Compound & Symmetry & Case & Theory & Remark & Result \\
\hline
orthorhombic GaAl$_2$P$_3$ & Imm2 & under biaxial strain of +2% in the (001) plane & r2SCAN meta-GGA & - & strain-induced change in total energy 7.004 meV atom⁻¹; average of the two in-plane principal stresses (tension taken as positive) 2.717 GPa \\
2H-aluminum phosphide & - & +2% (0001) biaxial strain, out-of-plane dimension fixed & DFT-LDA & - & strain-induced change in total energy 10.54 meV atom⁻¹; average of the two in-plane principal stresses (tension taken as positive) 4.058 GPa \\
Ca2BiSb2 & Immm & -1.2% biaxial strain in the (100) plane & PET-MAD-S 1.6 (machine-learned potential) & - & strain-induced change in total energy 1.964 meV atom⁻¹; average of the two in-plane principal stresses (tension taken as positive) -0.879 GPa \\
wurtzite beryllium oxide & - & +1.5% (11$\bar{2}$0) biaxial strain, out-of-plane dimension fixed & r2SCAN meta-GGA & - & strain-induced change in total energy 4.779 meV atom⁻¹; average of the two in-plane principal stresses (tension taken as positive) 7.901 GPa \\
orthorhombic B$_2$NP & Pmc2$_1$ & under biaxial strain of +2.4% in the (001) plane & rSCAN & - & strain-induced change in total energy 18.44 meV atom⁻¹; average of the two in-plane principal stresses (tension taken as positive) 13.87 GPa \\
tetragonal PdNiGe & P4/nmm & +1% uniaxial strain parallel to [001] & SevenNet-l3i5 (machine-learned potential) & - & strain-induced change in total energy 0.612 meV atom⁻¹; applied uniaxial stress (σ > 0 for tension) 1.386 GPa \\
hexagonal ordered W$_{0.75}$Mo$_{0.25}$Se$_2$ & P$\bar{6}$m2 & under biaxial strain of +2.4% in the (0001) plane & GFN1-xTB (tight binding) & doubtful: it relaxed to a cell whose proportions differ from the given one's by over 8% & strain-induced change in total energy 12.41 meV atom⁻¹; average of the two in-plane principal stresses (tension taken as positive) 4.175 GPa \\
rhombohedral TiNBr (titanium nitride bromide) & R$\bar{3}$m & under uniaxial strain of -3% in the [11$\bar{2}$0] direction, other dimensions fixed & MACE-MPA-0+D3(BJ) (machine-learned potential) & - & strain-induced change in total energy 6.792 meV atom⁻¹; applied uniaxial stress (σ > 0 for tension) -4.578 GPa \\
GaS & Pnnm & +1% uniaxial strain along [100] & SevenNet-l3i5 (machine-learned potential) & - & strain-induced change in total energy 0.127 meV atom⁻¹; applied uniaxial stress (σ > 0 for tension) 0.142 GPa \\
Ir4P4Te3S & R3 & -3% biaxial strain in the (0001) plane & MACE-MPA-0 (machine-learned potential) & - & strain-induced change in total energy 32.94 meV atom⁻¹; average of the two in-plane principal stresses (tension taken as positive) -10.14 GPa \\
orthorhombic CsRb$_2$MgBr$_5$ & Immm & +1.5% (100) biaxial strain, out-of-plane dimension fixed & r2SCAN meta-GGA & - & strain-induced change in total energy 2.098 meV atom⁻¹; average of the two in-plane principal stresses (tension taken as positive) 0.569 GPa \\
LN-type zinc metatitanate & - & +0.8% uniaxial strain parallel to [1$\bar{1}$00] & r2SCAN meta-GGA & - & strain-induced change in total energy 0.470 meV atom⁻¹; applied uniaxial stress (σ > 0 for tension) 1.823 GPa \\
orthorhombic Nb$_6$Cu$_3$Ag & Amm2 & -2.25% (010) biaxial strain, out-of-plane dimension fixed & r2SCAN meta-GGA & doubtful: two programs disagree under PBEsol & strain-induced change in total energy 21.04 meV atom⁻¹ \\
NiAs-type MgTe & P63/mmc & +1.5% biaxial strain in the (11-20) plane & AM05 & - & strain-induced change in total energy 3.145 meV atom⁻¹; average of the two in-plane principal stresses (tension taken as positive) 1.297 GPa \\
corundum-type V2O3 & R-3c & +2.4% uniaxial strain along [0001], other dimensions held & DFT (PBEsol) & doubtful & strain-induced change in total energy 7.094 meV atom⁻¹; applied uniaxial stress (σ > 0 for tension) 10.06 GPa \\
monoclinic InGeS$_3$ & C2/m & -3% (001) biaxial strain, out-of-plane dimension fixed & DFT-LDA & - & strain-induced change in total energy 16.42 meV atom⁻¹; average of the two in-plane principal stresses (tension taken as positive) -4.424 GPa \\